Computed values

## clean (100) facet of the cubic polymorph of TaN (distorted structure), Ru atom (bonded to 4 O, and to N of the surface) of intact adsorbed RuO4, adsorption density 0.65 nm⁻²
r2SCAN+rVV10 results
remark: the thin slab distorts; the surface is metastable, as it has a lower form; partly dissociated, with a bond stretched by over 18%; may be in another magnetic state; a bond of the surface opens
smallest bonded Ru–O distance: 2.06 Å
longest Ru–O bond length: 2.07 Å
r(Ru_ads–N_surf): 2.56 Å
z coordinate relative to the highest non-hydrogen atom of the slab without adsorbate: 1.7 Å

## Si$_{0.5}$Ge$_{0.5}$(100) with Si–OH and Ge–H on every dimer, alternating sides along the dimer row, Ru atom (in O3Ru; bonded to 3 O, and to Ge of the surface) of reacted RuO4 (split into O2Ru (on Ge and Si), O (on Si) and O (on Ge and Si)), adsorption density 0.82 nm⁻²
r2SCAN+rVV10 results
remark: one random arrangement of the alloy; other products may be lower
smallest bonded Ru–O distance: 1.65 Å
longest Ru–O bond length: 2.22 Å
r(Ru_ads–Ge_surf): 2.44 Å
z coordinate relative to the highest non-hydrogen atom of the slab without adsorbate: 0.0 Å

## hydroxylated monoclinic HfO$_{2}$ (001) facet with 7.6 μ-OH groups per nm², Ru atom (bonded to 4 O) of intact adsorbed RuO4, adsorption density 0.95 nm⁻²
r2SCAN+rVV10 results
smallest bonded Ru–O distance: 1.68 Å
longest Ru–O bond length: 1.72 Å
z coordinate relative to the highest non-hydrogen atom of the slab without adsorbate: 2.2 Å